Simulation summary

## gas-phase dissociation CrCp(NH2) → CrCp + NH2
ωB97M-V//ωB97X-D3(BJ) results
remark: not checked against measurements
dissociation energy at 0 K: 3.69 eV

## β-Si$_3$N$_4$ (10-10) facet functionalized with NH$_2$ at 4.5/nm² and NH at 4.5/nm², Cl atom (bonded to Al; accepting an H bond from N; one of 3 alike) of intact adsorbed AlCl3, coverage 0.76 × 10¹⁴ cm⁻²
HSE06 ΔSCF on r²SCAN+rVV10 geometries results
remark: not checked against measurements
Cl 2p3/2 binding energy minus that of Cl bonded to Al in gaseous AlCl$_3$: -4.01 eV

## monoclinic HfO$_2$, vacancy–S complex (VHf–SO), lowest formation energy configuration for each q
HSE06 results
remark: not checked against measurements
linear strain dependence of the formation energy under in-plane biaxial tension on (001), defect charge -4, Fermi level pinned at the valence band edge: -350 meV/%
strain coefficient of the formation energy for uniaxial stress along [100], tension positive, charge state q = -4, E$_F$ = VBM: -170 meV/%

## gaseous OsH4, name: osmium tetrahydride
binary-encounter-Bethe (BEB) theory on G0W0 levels//ωB97X-D3(BJ) results
remark: not checked against measurements
k$_{iz}$ (Maxwellian, T$_e$ = 2 eV): 4.2e-16 m³/s
k$_{iz}$ (Maxwellian, T$_e$ = 3 eV): 2.9e-15 m³/s
k$_{iz}$ (Maxwellian, T$_e$ = 5 eV): 1.6e-14 m³/s
k$_{iz}$ (Maxwellian, T$_e$ = 10 eV): 7.4e-14 m³/s

## bare Co(0001) surface, reaction MoCl5 → MoCl4* + Cl* (dissociative adsorption), in-plane supercell area 0.84 nm²
rev-vdW-DF2//r²SCAN+rVV10 results
remark: r2SCAN+rVV10 missed its lab check on barriers; a higher saddle may lie on the way; a lower path may exist; its electronic state is in doubt; the saddle covers only a later part of the step; the saddle covers only part of the step; the saddle may be that of another motion
reverse activation energy: 0.28 eV

## bixbyite In2O3 in Ia-3, Ge on In's site next to Si on In's site, charge +2, C1 symmetry, local vibrational mode: the 3rd highest of 5 found about its light atoms
PBEsol at r²SCAN's lattice results
remark: its lab check passed, but had no case like this
harmonic wavenumber ν̃: 701 1/cm

## interstitial H near the interface of amorphous Al2O3 on bixbyite In2O3(001), 2.6 Å into the bixbyite In2O3 from interface 2, bonded to 1 O at charge +1, bonded to 1 Al + 1 In at charge -1
HSE06 results
remark: one site in one model; a metastable level; not converged with the cell's size; its depth differs with its charge; this method missed its lab check
ε(0/-1) relative to the valence band maximum of bixbyite In$_2$O$_3$: 1.44 eV
transition level below conduction band of bixbyite In2O3 (0/-1): 1.16 eV
ε(0/-1) − E$_{VBM}$, a-Al$_2$O$_3$: 1.00 eV
CTL (0/-1) depth below the a-Al$_2$O$_3$ CBM: 4.44 eV

## α-quartz SiO$_2$ in P3$_2$21, No. 154, H–Al complex (H$_{\mathrm{i}}$–Al$_{\mathrm{Si}}$), net magnetization 1 μB (q = +1), 0 μB (q = 0)
DD-r²SCAN results
(+/0) CTL above the VBM: 1.83 eV
(+/0) CTL below the CBM: 8.76 eV

## initially bare anatase TiO2(001), after replacing 10.9 O per nm² by 2 F each, 1.28 nm² cell
RPBE//r²SCAN+rVV10 results
remark: a rebuilt layer, which a real surface needn't reach; the starting surface has a lower form
vacuum potential energy step change from the unmodified surface, relative to the deep-slab potential: 2.15 eV

## exchange reaction SiHCl(CH$_3$)$_2$(g) + BH$_3$(g) → SiH$_2$ClCH$_3$(g) + BH$_2$CH$_3$(g)
transition-state theory with Eckart tunneling on CCSD(T)//ωB97X-D3(BJ) results
remark: not checked against measurements
common logarithm of the high-pressure limiting rate coefficient in cm³ molecule⁻¹ s⁻¹ at 100 °C: -23.2
common logarithm of the high-pressure limiting rate coefficient in cm³ molecule⁻¹ s⁻¹ at 200 °C: -21.3
common logarithm of the high-pressure limiting rate coefficient in cm³ molecule⁻¹ s⁻¹ at 300 °C: -20.0
common logarithm of the high-pressure limiting rate coefficient in cm³ molecule⁻¹ s⁻¹ at 400 °C: -19.1

## •Si≡O_3 centre near the Si(001)/SiO$_2$ interface (model 4), 3.3 Å into the amorphous SiO2 from interface 1, total charge 0, reaction: Si• + H2O → Si-OH + H
HISS results
remark: one path at one site in one model; the bonds that change differ from those named; a higher saddle may be missing; only one step of a longer route, starting from an intermediate; not checked against measurements
E$_{TS}$ − E(DB⁰) − E(H$_2$O, gas): 0.34 eV

## an extra Cl atom in amorphous Al60Ti40, in one cell, at the most stable site, with nearby atoms Ti 2.42, Ti 2.45, Ti 2.45, Ti 2.50 Å away
r2SCAN results
remark: a most stable site has a host atom moved to another place, and a lower one may have been missed; a learned potential made the glass
partial charge on chlorine from Bader analysis: -1.07 e
approximate partial molar volume of chlorine (per atom): 16.2 Å3
change in net moment of the cell on inserting chlorine: -1.99 μB
largest displacement of any host atom (here Al): 3.69 Å

## adduct Cu(acac)2·(CH$_3$)$_3$CNH$_2$ preceding the gas-phase protolysis to Cu((CH$_3$)$_3$CNH)(acac) + Hacac, doublet; Hacac: acetylacetone (enol), acac: acetylacetonate
PBE0-D3(BJ)//ωB97X-D3(BJ) results
remark: not checked against measurements
ΔH_298 with respect to the isolated reactants: -50.7 kJ mol⁻¹

## SiH(SiH$_3$)$_2$-SiH$_3$ + H$_2$O$_2$ + H$_3$O⁺ in water, oxidation at the Si-Si bond (cluster model of silicon), 1 mol dm⁻³ preassociated etchant, 3 further water molecules treated explicitly, oxidation in one elementary step
PBE0-D3(BJ)/SMD//B3LYP-D4 results
remark: this method missed its lab check
decadic logarithm of the Eyring–Polanyi rate per bond in s⁻¹ at 25 °C with the pre-formed etchant complex at 1 mol dm⁻³: -9.5

## AlN, Au-on-Al substitution (AuAl), neutral defect with 2 unpaired electrons, concentration 1 × 10²⁰ cm⁻³, directionally averaged
r²SCAN + T-matrix and Boltzmann transport results
remark: this method missed its lab check; leaves out scattering by the defect's spin or reorientation; rough, as its electronic state depends on the k-points
reduction in lattice thermal conductivity at 300 K: 73 %
additional thermal resistivity at 300 K: 7.8 m K/kW

## AbbA-BccB-CaaC-AccA-stacked 4-layer GaSe, stacking written from the bottom layer up, anion sites capitalized
LDA results
remark: not checked against measurements
van der Waals gap between the facing atomic planes of layers 1 and 2 from the bottom: 3.097 Å
van der Waals gap between the facing atomic planes of layers 2 and 3 from the bottom: 3.096 Å
van der Waals gap between the facing atomic planes of layers 3 and 4 from the bottom: 3.144 Å